With r²SCAN on r²SCAN+rVV10 geometries, we obtain for the pristine GaN (10-10) facet an out-of-plane ε∞ in the middle of a thin slab of 6.0.